Calculated properties

Compound  Case  Method  Remark  Result
nickel substituting for Sc at the Σ3 (112)[1-10] symmetric tilt grain boundary in L1₂ Al3Sc  with 1.22 solute atoms per square nanometre  r2SCAN  -  closest Ni-Al approach 2.43 Å; solute-induced expansion normal to the boundary (relative to the clean boundary) -0.17 Å
substitutional Ni on the Ru site of the Σ9(221)[1-10] symmetric tilt grain boundary in CsCl-type RuAl  with 1.25 solute atoms per square nanometre  r2SCAN  the solute's site lies off the boundary plane  closest Ni-Al approach 2.30 Å; closest Ni-Ru approach 2.87 Å; q_Bader(Ni solute) -1.31 e; solute-induced expansion normal to the boundary (relative to the clean boundary) -0.02 Å